Task: estimate the DFT-PBEsol result for a zinc-for-gallium substitution (Zn_Ga) in Ga3In2NiY3 in #157 (on 1 of 9 sublattice sites).
Answer: ΔE_sub 0.34 eV

Q: What does DFT-r2SCAN give for a neutral vacant sodium site (Va_Na) (14-fold site) in CuNa5O2Te in #123 (36-atom cell, μi = μi(pure element))?
A: The formation energy E_f is 2.61 eV.

Task: estimate the DFT-r2SCAN result for a neutral vacant tellurium site (Va_Te) in a sheet of AlGeTe3 (40 atoms per supercell) (remark: doubtful).
Answer: EA 4.08 eV

Q: What does DFT-PBEsol give for neutral antisite yttrium on the gold sublattice (Y_Au) (site 2 of 3) in ZnAu3Y4 in #25 (32-atom cell, μi = μi(pure element))?
A: The formation energy E_f is 2.86 eV.

Task: estimate the DFT-r2SCAN result for CuIr2Sc3(1 0 0) in #65 (slab thickness = 4.6 Å).
Answer: surface energy 1.55 J m⁻²

Task: estimate the mTASK result for the (110) surface of MgZrN2 in I41/amd (7.9 Å film).
Answer: computed minimum direct energy gap 1.561 eV

Task: estimate the r²SCAN+D3(BJ) result for Al2GaTe3 in #12.
Answer: a-axis length 17.88 angstrom, b lattice parameter 4.085 angstrom, c-axis length 10.67 angstrom, crystal density 4.486 g/cm3, nearest-neighbor distance averaged over all atoms 2.574 angstrom and β (conventional cell) 105.6 degrees

Task: estimate the AM05 result for Pd9WMg2 in #123.
Answer: density of states N(E) averaged over approximately EF ± 0.4 eV 0.681 states/eV per atom

Task: estimate the MS0 result for a neutral vacant silicon site (Va_Si) in GaPtSi in #129 (24-atom cell, μi = μi(pure element)) (remark: doubtful: it includes the strain energy of another functional's geometry).
Answer: formation energy E_f 1.22 eV

Task: estimate the optB88-vdW result for a neutral vacant tantalum site (Va_Ta) in Ga3Nb4Ta in #15 (32 atoms per supercell).
Answer: density of states N(E) averaged over approximately EF ± 0.4 eV 0.697 states/eV per atom

Task: estimate the optB88-vdW result for Fe2P2O7(0 1 0) in #12 (slab thickness = 8.0 Å).
Answer: computed band gap Eg 0.00 eV

Task: estimate the DFT-HSE06 result for a neutral vacant palladium site (Va_Pd) (site 2 of 3) in Pd3Y4Ge in #25 (32 atoms per supercell).
Answer: density of states N(E) averaged over approximately EF ± 0.4 eV 0.549 states/eV per atom

Q: What does DFT-PBEsol give for Ni3Rh in #221?
A: The net magnetic moment μ is 0.61 μB per atom.

Q: What does PET-MAD-S 1.6 (machine-learned potential) give for In3AlGa4As6Sb2 in #8?
A: The polycrystalline longitudinal sound velocity is 4.297 km s⁻¹, the transverse elastic wave velocity in the polycrystal is 2.427 km s⁻¹ and the elastic Debye temperature θD is 270.0 K.

Q: What does SevenNet-0 (machine-learned potential) give for Ga3PdNi2Mg3 in #174 (remark: doubtful: it relaxed to a cell whose proportions differ from the given one's by over 8%)?
A: The G_Hill is 17.90 GPa, the isotropic Young's modulus in the Voigt–Reuss–Hill (VRH) scheme is 50.22 GPa, the ω_max(Γ) of the simulation cell is 229.2 1/cm, the Poisson's ratio (Voigt–Reuss–Hill average) is 0.403, the polycrystalline longitudinal sound velocity is 4.308 km s⁻¹ and the transverse elastic wave velocity in the polycrystal is 1.736 km s⁻¹.

Q: What does DFT-HSE06 give for a neutral vacant nitrogen site (Va_N) (site 2 of 3) in WMnCa2N4 in #31 (32 atoms per supercell)?
A: The mean outward displacement of first-shell atoms from the defect site is 0.254 angstrom and the largest atomic shift in the host crystal is 0.421 angstrom.